Calculated properties

[DFT (r2SCAN)] F10 Ra4 Rb1 (I4/mmm): free-carrier plasma frequency = 0.47 eV, RMS Fermi velocity = 0.39 ×10⁵ m/s, ρλ = 103 ×10⁻¹⁶ Ω m², ωp,min = 0.10 eV, largest intraband plasma frequency = 0.57 eV, resistivity scaling figure of merit ρλ for the best axis = 70.3 ×10⁻¹⁶ Ω m²
[DFT (r2SCAN)] Nb14 Rh1 W1 (Cmmm): free-carrier plasma frequency = 5.81 eV, RMS Fermi velocity = 4.88 ×10⁵ m/s, ρλ = 7.60 ×10⁻¹⁶ Ω m², ωp,min = 4.94 eV, largest intraband plasma frequency = 6.94 eV, resistivity scaling figure of merit ρλ for the best axis = 5.35 ×10⁻¹⁶ Ω m²
[DFT (r2SCAN)] Mg2Pt2Al (Immm): free-carrier plasma frequency = 6.67 eV, RMS Fermi velocity = 10.3 ×10⁵ m/s, ρλ = 11.8 ×10⁻¹⁶ Ω m², ωp,min = 4.91 eV, largest intraband plasma frequency = 8.32 eV, resistivity scaling figure of merit ρλ for the best axis = 7.61 ×10⁻¹⁶ Ω m²
[DFT (r2SCAN)] Au6 Pd2 Ti1 (C2/m): free-carrier plasma frequency = 3.83 eV, RMS Fermi velocity = 4.77 ×10⁵ m/s, ρλ = 17.8 ×10⁻¹⁶ Ω m², ωp,min = 3.75 eV, largest intraband plasma frequency = 3.95 eV, resistivity scaling figure of merit ρλ for the best axis = 17.2 ×10⁻¹⁶ Ω m²
[DFT (r2SCAN)] Ir1 Mo1 Nb1 Ti1 (F-43m): free-carrier plasma frequency = 3.91 eV, RMS Fermi velocity = 5.48 ×10⁵ m/s, ρλ = 19.2 ×10⁻¹⁶ Ω m²
[DFT (r2SCAN)] S3 Si1 Y4 (Pm-3m): free-carrier plasma frequency = 4.34 eV, RMS Fermi velocity = 7.28 ×10⁵ m/s, ρλ = 19.4 ×10⁻¹⁶ Ω m²
[DFT (r2SCAN)] Co1 Ta8 (I4/mmm): free-carrier plasma frequency = 4.96 eV, RMS Fermi velocity = 4.35 ×10⁵ m/s, ρλ = 9.50 ×10⁻¹⁶ Ω m², ωp,min = 4.23 eV, largest intraband plasma frequency = 6.16 eV, resistivity scaling figure of merit ρλ for the best axis = 5.91 ×10⁻¹⁶ Ω m²
[DFT (r2SCAN)] Co1 La8 Rh2 Ru1 (P2/m): free-carrier plasma frequency = 2.48 eV, RMS Fermi velocity = 3.13 ×10⁵ m/s, ρλ = 26.6 ×10⁻¹⁶ Ω m², ωp,min = 2.15 eV, largest intraband plasma frequency = 2.74 eV, resistivity scaling figure of merit ρλ for the best axis = 22.4 ×10⁻¹⁶ Ω m²
[DFT (r2SCAN)] Ga2 Ni1 Ta6 (P-62m): free-carrier plasma frequency = 3.07 eV, RMS Fermi velocity = 3.43 ×10⁵ m/s, ρλ = 19.9 ×10⁻¹⁶ Ω m², ωp,min = 1.66 eV, largest intraband plasma frequency = 4.77 eV, resistivity scaling figure of merit ρλ for the best axis = 8.57 ×10⁻¹⁶ Ω m²
[DFT (r2SCAN)] Au1 C1 Ti3 (P21/m): free-carrier plasma frequency = 2.59 eV, RMS Fermi velocity = 2.47 ×10⁵ m/s, ρλ = 19.9 ×10⁻¹⁶ Ω m², ωp,min = 1.82 eV, largest intraband plasma frequency = 3.32 eV, resistivity scaling figure of merit ρλ for the best axis = 12.7 ×10⁻¹⁶ Ω m²
[DFT (r2SCAN)] Cu2 Ga2 Pd1 (C2/m): free-carrier plasma frequency = 7.04 eV, RMS Fermi velocity = 10.2 ×10⁵ m/s, ρλ = 10.5 ×10⁻¹⁶ Ω m², ωp,min = 6.08 eV, largest intraband plasma frequency = 7.94 eV, resistivity scaling figure of merit ρλ for the best axis = 8.26 ×10⁻¹⁶ Ω m²
[DFT (r2SCAN)] Fe4 Ni1 Pt1 (Pmmm): free-carrier plasma frequency = 6.07 eV, RMS Fermi velocity = 5.57 ×10⁵ m/s, ρλ = 10.1 ×10⁻¹⁶ Ω m², ωp,min = 5.67 eV, largest intraband plasma frequency = 6.37 eV, resistivity scaling figure of merit ρλ for the best axis = 8.34 ×10⁻¹⁶ Ω m²
[DFT (r2SCAN)] La1 Ru1 Zn11 (C2/m): free-carrier plasma frequency = 3.94 eV, RMS Fermi velocity = 5.18 ×10⁵ m/s, ρλ = 17.8 ×10⁻¹⁶ Ω m², ωp,min = 3.15 eV, largest intraband plasma frequency = 4.53 eV, resistivity scaling figure of merit ρλ for the best axis = 14.6 ×10⁻¹⁶ Ω m²
[r²SCAN+rVV10] La2 S2 Sc1 Te2 (I4/mmm): free-carrier plasma frequency = 2.51 eV, RMS Fermi velocity = 3.46 ×10⁵ m/s, ρλ = 27.6 ×10⁻¹⁶ Ω m², ωp,min = 2.23 eV, largest intraband plasma frequency = 2.64 eV, resistivity scaling figure of merit ρλ for the best axis = 25.7 ×10⁻¹⁶ Ω m²
[DFT (r2SCAN)] P3 Sc3 Zr1 (P213): free-carrier plasma frequency = 1.67 eV, RMS Fermi velocity = 1.67 ×10⁵ m/s, ρλ = 32.6 ×10⁻¹⁶ Ω m²
[DFT (r2SCAN)] Co2 Ir3 Rh3 (Immm): free-carrier plasma frequency = 6.31 eV, RMS Fermi velocity = 4.60 ×10⁵ m/s, ρλ = 6.29 ×10⁻¹⁶ Ω m², ωp,min = 5.71 eV, largest intraband plasma frequency = 6.67 eV, resistivity scaling figure of merit ρλ for the best axis = 5.70 ×10⁻¹⁶ Ω m²
[DFT (r2SCAN)] Cu12 Dy2 Ga5 (R-3m): free-carrier plasma frequency = 4.12 eV, RMS Fermi velocity = 4.72 ×10⁵ m/s, ρλ = 15.0 ×10⁻¹⁶ Ω m², ωp,min = 3.81 eV, largest intraband plasma frequency = 4.27 eV, resistivity scaling figure of merit ρλ for the best axis = 14.3 ×10⁻¹⁶ Ω m²
[DFT (r2SCAN)] Nb1 Ta5 W6 (Immm): free-carrier plasma frequency = 7.37 eV, RMS Fermi velocity = 6.62 ×10⁵ m/s, ρλ = 6.89 ×10⁻¹⁶ Ω m², ωp,min = 7.07 eV, largest intraband plasma frequency = 7.89 eV, resistivity scaling figure of merit ρλ for the best axis = 6.16 ×10⁻¹⁶ Ω m²
[DFT (r2SCAN)] Ag1 Ga2 (I4/mcm): free-carrier plasma frequency = 7.60 eV, RMS Fermi velocity = 10.6 ×10⁵ m/s, ρλ = 9.63 ×10⁻¹⁶ Ω m², ωp,min = 7.22 eV, largest intraband plasma frequency = 7.78 eV, resistivity scaling figure of merit ρλ for the best axis = 9.37 ×10⁻¹⁶ Ω m²
[DFT (r2SCAN)] Fe1 Mg3 Pd12 (P4/mmm): free-carrier plasma frequency = 4.55 eV, RMS Fermi velocity = 3.52 ×10⁵ m/s, ρλ = 10.7 ×10⁻¹⁶ Ω m², ωp,min = 4.14 eV, largest intraband plasma frequency = 4.74 eV, resistivity scaling figure of merit ρλ for the best axis = 9.83 ×10⁻¹⁶ Ω m²
[DFT (r2SCAN)] Mo12 P7 (P-6): free-carrier plasma frequency = 2.46 eV, RMS Fermi velocity = 2.48 ×10⁵ m/s, ρλ = 21.7 ×10⁻¹⁶ Ω m², ωp,min = 1.66 eV, largest intraband plasma frequency = 3.56 eV, resistivity scaling figure of merit ρλ for the best axis = 11.0 ×10⁻¹⁶ Ω m²
[DFT (r2SCAN)] Si3 Y1 (Cmcm): free-carrier plasma frequency = 5.06 eV, RMS Fermi velocity = 7.78 ×10⁵ m/s, ρλ = 15.9 ×10⁻¹⁶ Ω m², ωp,min = 2.72 eV, largest intraband plasma frequency = 6.06 eV, resistivity scaling figure of merit ρλ for the best axis = 11.8 ×10⁻¹⁶ Ω m²
[DFT (r2SCAN)] Ba1 Pt1 Sn2 (R-3m): free-carrier plasma frequency = 4.24 eV, RMS Fermi velocity = 7.49 ×10⁵ m/s, ρλ = 20.9 ×10⁻¹⁶ Ω m², ωp,min = 2.98 eV, largest intraband plasma frequency = 4.75 eV, resistivity scaling figure of merit ρλ for the best axis = 16.9 ×10⁻¹⁶ Ω m²
[DFT (r2SCAN)] C1 Ge2 Ir2 La2 (C2/m): free-carrier plasma frequency = 3.06 eV, RMS Fermi velocity = 3.38 ×10⁵ m/s, ρλ = 19.7 ×10⁻¹⁶ Ω m², ωp,min = 2.36 eV, largest intraband plasma frequency = 3.55 eV, resistivity scaling figure of merit ρλ for the best axis = 16.5 ×10⁻¹⁶ Ω m²
[DFT (r2SCAN)] Ir2 Pt3 Rh4 (C2/m): free-carrier plasma frequency = 6.69 eV, RMS Fermi velocity = 4.29 ×10⁵ m/s, ρλ = 5.12 ×10⁻¹⁶ Ω m², ωp,min = 6.22 eV, largest intraband plasma frequency = 7.12 eV, resistivity scaling figure of merit ρλ for the best axis = 4.47 ×10⁻¹⁶ Ω m²
[DFT (r2SCAN)] Cd2 Gd1 (P6/mmm): free-carrier plasma frequency = 4.24 eV, RMS Fermi velocity = 5.26 ×10⁵ m/s, ρλ = 15.1 ×10⁻¹⁶ Ω m², ωp,min = 3.79 eV, largest intraband plasma frequency = 5.03 eV, resistivity scaling figure of merit ρλ for the best axis = 11.3 ×10⁻¹⁶ Ω m²
[DFT (r2SCAN)] Al2 Sc1 Zr1 (P4/mmm): free-carrier plasma frequency = 4.33 eV, RMS Fermi velocity = 4.25 ×10⁵ m/s, ρλ = 12.7 ×10⁻¹⁶ Ω m², ωp,min = 3.76 eV, largest intraband plasma frequency = 4.59 eV, resistivity scaling figure of merit ρλ for the best axis = 11.3 ×10⁻¹⁶ Ω m²
[DFT (r2SCAN)] B2 In1 Ru5 Zr2 (P4/mbm): free-carrier plasma frequency = 3.29 eV, RMS Fermi velocity = 3.02 ×10⁵ m/s, ρλ = 15.6 ×10⁻¹⁶ Ω m², ωp,min = 2.64 eV, largest intraband plasma frequency = 4.31 eV, resistivity scaling figure of merit ρλ for the best axis = 9.97 ×10⁻¹⁶ Ω m²
[DFT (r2SCAN)] Ca3 Sn13 (Amm2): free-carrier plasma frequency = 4.10 eV, RMS Fermi velocity = 6.57 ×10⁵ m/s, ρλ = 21.2 ×10⁻¹⁶ Ω m², ωp,min = 3.46 eV, largest intraband plasma frequency = 4.95 eV, resistivity scaling figure of merit ρλ for the best axis = 15.8 ×10⁻¹⁶ Ω m²
[DFT (r2SCAN)] MnZn6Al (P4/mmm): free-carrier plasma frequency = 4.79 eV, RMS Fermi velocity = 6.24 ×10⁵ m/s, ρλ = 14.7 ×10⁻¹⁶ Ω m², ωp,min = 4.01 eV, largest intraband plasma frequency = 5.14 eV, resistivity scaling figure of merit ρλ for the best axis = 13.2 ×10⁻¹⁶ Ω m²
[DFT (r2SCAN)] Mn1 Mo1 Nb1 W1 (F-43m): free-carrier plasma frequency = 3.22 eV, RMS Fermi velocity = 4.18 ×10⁵ m/s, ρλ = 22.3 ×10⁻¹⁶ Ω m²
[DFT (r2SCAN)] Ba4 Cu3 O9 Sc1 (Pm-3n): free-carrier plasma frequency = 2.71 eV, RMS Fermi velocity = 6.48 ×10⁵ m/s, ρλ = 43.5 ×10⁻¹⁶ Ω m²